Simulation summary

rutile tin dioxide, nitrogen atom occupying an oxygen lattice site neighboring a nitrogen atom occupying an oxygen lattice site, charge 0, spin 1, about C2h symmetry, nucleus: Sn with 6 O at 2.04 to 2.07 Å, 4.71 Å from the atom with the most spin, mean of 2 alike
functional: r²SCAN on HSE06 geometries
remark: the isotropic part lacks core polarization
¹¹⁹Sn isotropic hyperfine parameter: 15.3 MHz
anisotropic ¹¹⁹Sn hyperfine coupling constant b (A∥ = a + 2b): 0.33 MHz

monoclinic hafnium oxide (P2_1/c), tungsten atom occupying a hafnium lattice site neighboring a tin atom occupying a hafnium lattice site, charge +1, spin 1/2, about C1 symmetry, nucleus: Sn with 6 O at 2.02 to 2.17 Å, part of the defect, 3.65 Å from the atom with the most spin
functional: hybrid DFT (HSE06)
remark: the isotropic part lacks core polarization
¹¹⁹Sn isotropic hyperfine parameter: -81.1 MHz
anisotropic ¹¹⁹Sn hyperfine coupling constant b (A∥ = a + 2b): -2.35 MHz